{"compound": "MgPbF6", "space_group": "Fm-3m", "method": "PET-MAD-S 1.6 (machine-learned potential)", "polycrystalline longitudinal sound velocity [km/s]": 5.388, "transverse wave speed cT in a polycrystalline solid [km/s]": 2.862, "elastic Debye temperature θD [K]": 373.6}
{"compound": "In4AlSb3P2", "space_group": "Cm", "method": "DFT-PBEsol", "polycrystalline longitudinal sound velocity [km/s]": 4.111, "transverse wave speed cT in a polycrystalline solid [km/s]": 2.245, "elastic Debye temperature θD [K]": 241.4}
{"compound": "LiScNiSn", "space_group": "F-43m", "method": "MACE-MPA-0+D3(BJ) (machine-learned potential)", "polycrystalline longitudinal sound velocity [km/s]": 5.777, "transverse wave speed cT in a polycrystalline solid [km/s]": 3.479, "elastic Debye temperature θD [K]": 464.1}
{"compound": "half-Heusler ScPtSb", "space_group": "F-43m", "method": "DFT-r2SCAN", "polycrystalline longitudinal sound velocity [km/s]": 4.681, "transverse wave speed cT in a polycrystalline solid [km/s]": 2.542, "elastic Debye temperature θD [K]": 304.1}
{"compound": "BeZnSi2SbP3", "space_group": "P1", "method": "DFT-PBEsol", "polycrystalline longitudinal sound velocity [km/s]": 6.465, "transverse wave speed cT in a polycrystalline solid [km/s]": 3.803, "elastic Debye temperature θD [K]": 467.8}
{"compound": "Mo3C2P", "space_group": "R32", "method": "DFT-PBEsol", "polycrystalline longitudinal sound velocity [km/s]": 8.223, "transverse wave speed cT in a polycrystalline solid [km/s]": 4.766, "elastic Debye temperature θD [K]": 696.1}
{"compound": "BaSrRu4P4", "space_group": "Cmmm", "method": "DFT-PBEsol", "polycrystalline longitudinal sound velocity [km/s]": 5.073, "transverse wave speed cT in a polycrystalline solid [km/s]": 2.893, "elastic Debye temperature θD [K]": 361.4}
{"compound": "TiNbVN3", "space_group": "Cm", "method": "DFT-PBEsol", "polycrystalline longitudinal sound velocity [km/s]": 9.338, "transverse wave speed cT in a polycrystalline solid [km/s]": 5.505, "elastic Debye temperature θD [K]": 856.4}
{"compound": "La2Cu2Sn", "space_group": "Cmmm", "method": "DFT-PBEsol", "polycrystalline longitudinal sound velocity [km/s]": 3.629, "transverse wave speed cT in a polycrystalline solid [km/s]": 1.810, "elastic Debye temperature θD [K]": 212.0}
{"compound": "Mg4GeSe2S3", "space_group": "Cm", "method": "DFT-PBEsol", "polycrystalline longitudinal sound velocity [km/s]": 5.996, "transverse wave speed cT in a polycrystalline solid [km/s]": 3.541, "elastic Debye temperature θD [K]": 437.9}
{"compound": "pyrite-type platinum diphosphide", "method": "PET-OMAD-S (machine-learned potential)", "polycrystalline longitudinal sound velocity [km/s]": 5.726, "transverse wave speed cT in a polycrystalline solid [km/s]": 3.270, "elastic Debye temperature θD [K]": 434.9}
{"compound": "Ca6HfS8", "space_group": "Fm-3m", "method": "MACE-MPA-0 (machine-learned potential)", "polycrystalline longitudinal sound velocity [km/s]": 5.561, "transverse wave speed cT in a polycrystalline solid [km/s]": 3.282, "elastic Debye temperature θD [K]": 373.1}
{"compound": "YAu5", "space_group": "F-43m", "method": "MACE-MPA-0 (machine-learned potential)", "polycrystalline longitudinal sound velocity [km/s]": 3.118, "transverse wave speed cT in a polycrystalline solid [km/s]": 1.330, "elastic Debye temperature θD [K]": 165.2}
{"compound": "MgCu2Ga", "space_group": "Fm-3m", "method": "PET-OMAD-S (machine-learned potential)", "polycrystalline longitudinal sound velocity [km/s]": 4.338, "transverse wave speed cT in a polycrystalline solid [km/s]": 1.937, "elastic Debye temperature θD [K]": 272.2}
{"compound": "LaPdGa", "space_group": "C2/m", "method": "DFT-PBEsol", "polycrystalline longitudinal sound velocity [km/s]": 3.769, "transverse wave speed cT in a polycrystalline solid [km/s]": 1.685, "elastic Debye temperature θD [K]": 204.4}
{"compound": "ScPtBi", "space_group": "F-43m", "method": "PET-OMAD-S (machine-learned potential)", "polycrystalline longitudinal sound velocity [km/s]": 3.869, "transverse wave speed cT in a polycrystalline solid [km/s]": 2.058, "elastic Debye temperature θD [K]": 243.4}
{"compound": "Sr4SbPBr2", "space_group": "I-4m2", "method": "optB88-vdW", "polycrystalline longitudinal sound velocity [km/s]": 3.765, "transverse wave speed cT in a polycrystalline solid [km/s]": 2.215, "elastic Debye temperature θD [K]": 225.1}
{"compound": "RhAsS", "space_group": "P213", "method": "PET-OMAD-S (machine-learned potential)", "polycrystalline longitudinal sound velocity [km/s]": 5.998, "transverse wave speed cT in a polycrystalline solid [km/s]": 3.398, "elastic Debye temperature θD [K]": 447.0}
{"compound": "Cs2Rb2MgCd3P4", "space_group": "Fmm2", "method": "DFT-PBEsol", "polycrystalline longitudinal sound velocity [km/s]": 3.128, "transverse wave speed cT in a polycrystalline solid [km/s]": 1.878, "elastic Debye temperature θD [K]": 204.5}
{"compound": "Y2CoSn3", "space_group": "Cm", "method": "DFT-PBEsol", "polycrystalline longitudinal sound velocity [km/s]": 4.213, "transverse wave speed cT in a polycrystalline solid [km/s]": 2.217, "elastic Debye temperature θD [K]": 261.6}
{"compound": "Y2Ti2SiGe", "space_group": "Imma", "method": "DFT-PBEsol", "polycrystalline longitudinal sound velocity [km/s]": 5.601, "transverse wave speed cT in a polycrystalline solid [km/s]": 3.105, "elastic Debye temperature θD [K]": 378.4}
{"compound": "Ti3SnC", "space_group": "Pm-3m", "method": "PET-OMat-S (machine-learned potential)", "polycrystalline longitudinal sound velocity [km/s]": 5.869, "transverse wave speed cT in a polycrystalline solid [km/s]": 2.755, "elastic Debye temperature θD [K]": 371.8}
{"compound": "CaAuAg", "space_group": "Imma", "method": "DFT-PBEsol", "polycrystalline longitudinal sound velocity [km/s]": 3.503, "transverse wave speed cT in a polycrystalline solid [km/s]": 1.621, "elastic Debye temperature θD [K]": 197.5}
{"compound": "Sn5GeSi3C3", "space_group": "P31m", "method": "PET-OMat-S (machine-learned potential)", "polycrystalline longitudinal sound velocity [km/s]": 4.653, "transverse wave speed cT in a polycrystalline solid [km/s]": 2.458, "elastic Debye temperature θD [K]": 296.0}
{"compound": "CdY3N", "space_group": "Pm-3m", "method": "PET-MAD-S 1.6 (machine-learned potential)", "polycrystalline longitudinal sound velocity [km/s]": 5.395, "transverse wave speed cT in a polycrystalline solid [km/s]": 3.181, "elastic Debye temperature θD [K]": 373.3}
{"compound": "TiVTa2O8", "space_group": "Imm2", "method": "DFT-HSE06", "polycrystalline longitudinal sound velocity [km/s]": 6.734, "transverse wave speed cT in a polycrystalline solid [km/s]": 3.698, "elastic Debye temperature θD [K]": 547.8}
{"compound": "Sr2Mg2CdAgSn4", "space_group": "C222", "method": "DFT-r2SCAN", "polycrystalline longitudinal sound velocity [km/s]": 3.754, "transverse wave speed cT in a polycrystalline solid [km/s]": 2.077, "elastic Debye temperature θD [K]": 228.8}
{"compound": "Cu5Ag", "space_group": "F-43m", "method": "MACE-MPA-0 (machine-learned potential)", "polycrystalline longitudinal sound velocity [km/s]": 4.320, "transverse wave speed cT in a polycrystalline solid [km/s]": 2.188, "elastic Debye temperature θD [K]": 307.3}
{"compound": "Cs2AcLaSe2S2", "space_group": "P2/m", "method": "DFT-PBEsol", "polycrystalline longitudinal sound velocity [km/s]": 3.449, "transverse wave speed cT in a polycrystalline solid [km/s]": 1.937, "elastic Debye temperature θD [K]": 197.1}
{"compound": "Cs4TlICl4", "space_group": "I4/m", "method": "DFT-PBEsol", "polycrystalline longitudinal sound velocity [km/s]": 2.339, "transverse wave speed cT in a polycrystalline solid [km/s]": 1.241, "elastic Debye temperature θD [K]": 119.3}
{"compound": "ZrTiCo2Si2", "space_group": "Imma", "method": "DFT-PBEsol", "polycrystalline longitudinal sound velocity [km/s]": 7.036, "transverse wave speed cT in a polycrystalline solid [km/s]": 3.995, "elastic Debye temperature θD [K]": 550.6}
{"compound": "Cs2Be2Br5Cl", "space_group": "Cm", "method": "DFT-PBEsol", "polycrystalline longitudinal sound velocity [km/s]": 2.003, "transverse wave speed cT in a polycrystalline solid [km/s]": 1.065, "elastic Debye temperature θD [K]": 111.5}